Simulation summary

| Formula | Space group | Functional | Bulk modulus [GPa] | experiment |
|---|---|---|---|---|
| fcc iridium | Fm-3m | DFT-PBEsol | 388 | bulk modulus = 355 GPa (fcc, 300 K) |